Computed values

HSE06 predicts that substitutional vanadium on the Ti site in anatase (TiO2) (q = +2, S = 1/2, approximately C1 symmetry) (remark: a lower, rearranged state exists) has a total spin population on the O atoms of 1.07 electrons, a total spin population on the Ti atoms of -0.04 electrons and a total spin population on the V atoms of -0.03 electrons.

PBEsol on HSE06 geometries predicts that the Ta-Y pair (TaZr–YZr) in monoclinic ZrO2 (q = -1, S = 1/2, approximately C1 symmetry) has a total spin population on the O atoms of 0.28 electrons, a total spin population on the Ta atoms of 0.47 electrons, a total spin population on the Y atoms of 0.00 electrons and a total spin population on the Zr atoms of 0.25 electrons.

r2SCAN on HSE06 geometries gives substitutional Rh on the Zn site (RhZn) in zincite (ZnO) (+2 charge state, S = 1/2, symmetry close to Cs) a total spin population on the O atoms of 0.37 electrons, a total spin population on the Rh atoms of 0.60 electrons and a total spin population on the Zn atoms of 0.04 electrons.